{"compound": "AlAg", "space_group": "P-6m2, #187", "method": "PET-MAD-S 1.6 (machine-learned potential)", "remark": "without LO-TO splitting", "highest zone-center phonon frequency [cm-1]": 236}